DFT results

According to r²SCAN+SOC, electrons in LaF3 (P-3c1) (remark: The electrons are so heavy that they may hop rather than move in bands, which the calculation assumes) has a S (300 K, doping 1e+18 cm⁻³) of -827 μV/K, a S (300 K, doping 1e+19 cm⁻³) of -629 μV/K, a S (300 K, doping 1e+20 cm⁻³) of -430 μV/K and a S (300 K, doping 1e+21 cm⁻³) of -230 μV/K.
According to HSE06+SOC, mobile holes (h⁺) in monoclinic Ga2Cu2TeS3 (C2, no. 5) has a S (300 K, doping 1e+18 cm⁻³) of 492 μV/K, a S (300 K, doping 1e+19 cm⁻³) of 303 μV/K, a S (300 K, doping 1e+20 cm⁻³) of 152 μV/K and a S (300 K, doping 1e+21 cm⁻³) of 74 μV/K.
According to r²SCAN+SOC, electrons in BiRe2O6 (C2/c) (remark: The undoped crystal's own electrons and holes change the coefficient by 10 μV/K or more up to 10²¹ per cm³ at 300 K, up to 10²¹ at 600 K and up to 10²¹ at 900 K, and the second set's often at heavier doping and lower temperature too. Those values hang on the overlap, and on giving electrons and holes the same relaxation time. r2SCAN can close a real gap. HSE06 gives these bands no gap) has a S (300 K, doping 1e+18 cm⁻³) of -11 μV/K, a S (300 K, doping 1e+19 cm⁻³) of -11 μV/K, a S (300 K, doping 1e+20 cm⁻³) of -10 μV/K and a S (300 K, doping 1e+21 cm⁻³) of -3 μV/K.
At the HSE06+SOC level, mobile holes (h⁺) in tetragonal AlAg2BSe4 (I-4, no. 82) shows a S (300 K, doping 1e+18 cm⁻³) of 620 μV/K, a S (300 K, doping 1e+19 cm⁻³) of 423 μV/K, a S (300 K, doping 1e+20 cm⁻³) of 241 μV/K and a S (300 K, doping 1e+21 cm⁻³) of 99 μV/K.
According to HSE06+SOC, mobile holes (h⁺) in rhombohedral RbTlS2O8 (R32, no. 155) has a S (300 K, doping 1e+18 cm⁻³) of 687 μV/K, a S (300 K, doping 1e+19 cm⁻³) of 489 μV/K, a S (300 K, doping 1e+20 cm⁻³) of 296 μV/K and a S (300 K, doping 1e+21 cm⁻³) of 126 μV/K.
According to HSE06+SOC, mobile holes (h⁺) in monoclinic SnGa4S7 (Pc, no. 7) has a S (300 K, doping 1e+18 cm⁻³) of 564 μV/K, a S (300 K, doping 1e+19 cm⁻³) of 367 μV/K, a S (300 K, doping 1e+20 cm⁻³) of 182 μV/K and a S (300 K, doping 1e+21 cm⁻³) of 64 μV/K.
According to HSE06+SOC, mobile holes (h⁺) in cubic MoZnBa2O6 (Fm-3m, no. 225) has a S (300 K, doping 1e+18 cm⁻³) of 789 μV/K, a S (300 K, doping 1e+19 cm⁻³) of 591 μV/K, a S (300 K, doping 1e+20 cm⁻³) of 393 μV/K and a S (300 K, doping 1e+21 cm⁻³) of 199 μV/K.
At the HSE06+SOC level, mobile electrons in monoclinic C12H6N4O2Zn (Pc, no. 7) shows a S (300 K, doping 1e+18 cm⁻³) of -705 μV/K, a S (300 K, doping 1e+19 cm⁻³) of -507 μV/K, a S (300 K, doping 1e+20 cm⁻³) of -308 μV/K and a S (300 K, doping 1e+21 cm⁻³) of -101 μV/K.
According to HSE06+SOC, mobile electrons in hexagonal ZnCaSi (P6_3/mmc, no. 194) has a S (300 K, doping 1e+18 cm⁻³) of -23 μV/K, a S (300 K, doping 1e+19 cm⁻³) of -25 μV/K, a S (300 K, doping 1e+20 cm⁻³) of -39 μV/K and a S (300 K, doping 1e+21 cm⁻³) of -57 μV/K.
At the r²SCAN+SOC level, mobile holes (h⁺) in triclinic UK4O5 (P-1, no. 2) (remark: The holes are so heavy that they may hop rather than move in bands, which the calculation assumes) shows a S (300 K, doping 1e+18 cm⁻³) of 757 μV/K, a S (300 K, doping 1e+19 cm⁻³) of 558 μV/K, a S (300 K, doping 1e+20 cm⁻³) of 361 μV/K and a S (300 K, doping 1e+21 cm⁻³) of 169 μV/K.
At the r²SCAN+SOC level, mobile holes (h⁺) in orthorhombic Hg2MgS3 (Imm2, no. 44) (remark: The undoped crystal's own electrons and holes change the coefficient by 10 μV/K or more up to 10¹⁸ per cm³ at 900 K, and the second set's often at heavier doping and lower temperature too. Those values hang on the gap, and on giving electrons and holes the same relaxation time. r2SCAN usually makes a gap too narrow. HSE06 gives these bands a gap of 1.53 eV) shows a S (300 K, doping 1e+18 cm⁻³) of 523 μV/K, a S (300 K, doping 1e+19 cm⁻³) of 328 μV/K, a S (300 K, doping 1e+20 cm⁻³) of 162 μV/K and a S (300 K, doping 1e+21 cm⁻³) of 66 μV/K.
According to r²SCAN+SOC, mobile holes (h⁺) in orthorhombic Y2TeS2 (Immm, no. 71) has a S (300 K, doping 1e+18 cm⁻³) of 485 μV/K, a S (300 K, doping 1e+19 cm⁻³) of 298 μV/K, a S (300 K, doping 1e+20 cm⁻³) of 170 μV/K and a S (300 K, doping 1e+21 cm⁻³) of 83 μV/K.
According to HSE06+SOC, mobile holes (h⁺) in tetragonal Ti2SrBaO6 (I4mm, no. 107) has a S (300 K, doping 1e+18 cm⁻³) of 624 μV/K, a S (300 K, doping 1e+19 cm⁻³) of 427 μV/K, a S (300 K, doping 1e+20 cm⁻³) of 236 μV/K and a S (300 K, doping 1e+21 cm⁻³) of 78 μV/K.
At the r²SCAN+SOC level, electrons in GeO (Pmn21) shows a S (300 K, doping 1e+18 cm⁻³) of -514 μV/K, a S (300 K, doping 1e+19 cm⁻³) of -320 μV/K, a S (300 K, doping 1e+20 cm⁻³) of -146 μV/K and a S (300 K, doping 1e+21 cm⁻³) of -36 μV/K.
At the HSE06+SOC level, mobile holes (h⁺) in monoclinic Sb2Se3 (P2_1/m, no. 11) shows a S (300 K, doping 1e+18 cm⁻³) of 356 μV/K, a S (300 K, doping 1e+19 cm⁻³) of 167 μV/K, a S (300 K, doping 1e+20 cm⁻³) of 40 μV/K and a S (300 K, doping 1e+21 cm⁻³) of 39 μV/K.
At the HSE06+SOC level, mobile holes (h⁺) in tetragonal Sn4IrLi (I4/mcm, no. 140) shows a S (300 K, doping 1e+18 cm⁻³) of -21 μV/K, a S (300 K, doping 1e+19 cm⁻³) of -20 μV/K, a S (300 K, doping 1e+20 cm⁻³) of -15 μV/K and a S (300 K, doping 1e+21 cm⁻³) of 23 μV/K.
At the r²SCAN+SOC level, mobile holes (h⁺) in trigonal ScAgTe2 (P-3m1, no. 164) (remark: The undoped crystal's own electrons and holes change the coefficient by 10 μV/K or more up to 10¹⁸ per cm³ at 300 K, up to 10¹⁹ at 600 K and up to 10²⁰ at 900 K, and the second set's often at heavier doping and lower temperature too. Those values hang on the gap, and on giving electrons and holes the same relaxation time. r2SCAN usually makes a gap too narrow. HSE06 gives these bands a gap of 0.52 eV) shows a S (300 K, doping 1e+18 cm⁻³) of 222 μV/K, a S (300 K, doping 1e+19 cm⁻³) of 122 μV/K and a S (300 K, doping 1e+20 cm⁻³) of 37 μV/K.
At the HSE06+SOC level, mobile holes (h⁺) in brannerite-type V2MgO6 shows a S (300 K, doping 1e+18 cm⁻³) of 714 μV/K, a S (300 K, doping 1e+19 cm⁻³) of 516 μV/K, a S (300 K, doping 1e+20 cm⁻³) of 318 μV/K and a S (300 K, doping 1e+21 cm⁻³) of 131 μV/K.
According to HSE06+SOC, mobile holes (h⁺) in cubic Zn7CdSe8 (F-43m, no. 216) has a S (300 K, doping 1e+18 cm⁻³) of 506 μV/K, a S (300 K, doping 1e+19 cm⁻³) of 310 μV/K, a S (300 K, doping 1e+20 cm⁻³) of 135 μV/K and a S (300 K, doping 1e+21 cm⁻³) of 47 μV/K.
At the r²SCAN+SOC level, mobile holes (h⁺) in monoclinic CaN2H4 (P2_1/c, no. 14) shows a S (300 K, doping 1e+18 cm⁻³) of 691 μV/K, a S (300 K, doping 1e+19 cm⁻³) of 493 μV/K, a S (300 K, doping 1e+20 cm⁻³) of 299 μV/K and a S (300 K, doping 1e+21 cm⁻³) of 136 μV/K.
According to HSE06+SOC, electrons in AuSn2As3 (Cc) has a S (300 K, doping 1e+18 cm⁻³) of -13 μV/K, a S (300 K, doping 1e+19 cm⁻³) of -25 μV/K, a S (300 K, doping 1e+20 cm⁻³) of -70 μV/K and a S (300 K, doping 1e+21 cm⁻³) of -26 μV/K.
According to HSE06+SOC, mobile electrons in rhombohedral Cs3B12H12Cl (R-3m, no. 166) has a S (300 K, doping 1e+18 cm⁻³) of -384 μV/K, a S (300 K, doping 1e+19 cm⁻³) of -195 μV/K and a S (300 K, doping 1e+20 cm⁻³) of -62 μV/K.
According to r²SCAN+SOC, holes in ZnIn2TeSe3 (P1) has a S (300 K, doping 1e+18 cm⁻³) of 417 μV/K, a S (300 K, doping 1e+19 cm⁻³) of 231 μV/K, a S (300 K, doping 1e+20 cm⁻³) of 97 μV/K and a S (300 K, doping 1e+21 cm⁻³) of 43 μV/K.
At the HSE06+SOC level, mobile electrons in ilmenite-type LiAsO3 shows a S (300 K, doping 1e+18 cm⁻³) of -414 μV/K, a S (300 K, doping 1e+19 cm⁻³) of -223 μV/K and a S (300 K, doping 1e+20 cm⁻³) of -75 μV/K.
According to HSE06+SOC, mobile electrons in orthorhombic In2Se3 (Imm2, no. 44) has a S (300 K, doping 1e+18 cm⁻³) of -249 μV/K, a S (300 K, doping 1e+19 cm⁻³) of -91 μV/K and a S (300 K, doping 1e+20 cm⁻³) of -25 μV/K.
At the HSE06+SOC level, electrons in Ba2ZnBiAs (P21/m) shows a S (300 K, doping 1e+18 cm⁻³) of -560 μV/K, a S (300 K, doping 1e+19 cm⁻³) of -364 μV/K, a S (300 K, doping 1e+20 cm⁻³) of -181 μV/K and a S (300 K, doping 1e+21 cm⁻³) of -52 μV/K.
At the r²SCAN+SOC level, mobile electrons in trigonal CaBa3Ge2O6 (P-3m1, no. 164) shows a S (300 K, doping 1e+18 cm⁻³) of -600 μV/K, a S (300 K, doping 1e+19 cm⁻³) of -403 μV/K, a S (300 K, doping 1e+20 cm⁻³) of -220 μV/K and a S (300 K, doping 1e+21 cm⁻³) of -84 μV/K.
At the r²SCAN+SOC level, mobile holes (h⁺) in trigonal VNbSrO6 (P3, no. 143) shows a S (300 K, doping 1e+18 cm⁻³) of 804 μV/K, a S (300 K, doping 1e+19 cm⁻³) of 605 μV/K, a S (300 K, doping 1e+20 cm⁻³) of 408 μV/K and a S (300 K, doping 1e+21 cm⁻³) of 215 μV/K.
According to r²SCAN+SOC, mobile holes (h⁺) in rhombohedral BiBa2SbO6 (R-3, no. 148) has a S (300 K, doping 1e+18 cm⁻³) of 635 μV/K, a S (300 K, doping 1e+19 cm⁻³) of 437 μV/K, a S (300 K, doping 1e+20 cm⁻³) of 244 μV/K and a S (300 K, doping 1e+21 cm⁻³) of 74 μV/K.
According to r²SCAN+SOC, mobile holes (h⁺) in rhombohedral Pd3Ca2Ge (R-3m, no. 166) (remark: The undoped crystal's own electrons and holes change the coefficient by 10 μV/K or more up to 10²¹ per cm³ at 300 K, up to 10²¹ at 600 K and up to 10²¹ at 900 K, and the second set's often at heavier doping and lower temperature too. Those values, of which some even have their sign reversed, hang on the overlap, and on giving electrons and holes the same relaxation time) has a S (300 K, doping 1e+18 cm⁻³) of -8 μV/K, a S (300 K, doping 1e+19 cm⁻³) of -8 μV/K, a S (300 K, doping 1e+20 cm⁻³) of -8 μV/K and a S (300 K, doping 1e+21 cm⁻³) of -5 μV/K.
According to r²SCAN+SOC, mobile holes (h⁺) in orthorhombic TiCaO3 (Cmcm, no. 63) has a S (300 K, doping 1e+18 cm⁻³) of 639 μV/K, a S (300 K, doping 1e+19 cm⁻³) of 441 μV/K, a S (300 K, doping 1e+20 cm⁻³) of 246 μV/K and a S (300 K, doping 1e+21 cm⁻³) of 84 μV/K.
According to r²SCAN+SOC, mobile electrons in orthorhombic SnO (Pmn2_1, no. 31) has a S (300 K, doping 1e+18 cm⁻³) of -386 μV/K, a S (300 K, doping 1e+19 cm⁻³) of -198 μV/K, a S (300 K, doping 1e+20 cm⁻³) of -78 μV/K and a S (300 K, doping 1e+21 cm⁻³) of -40 μV/K.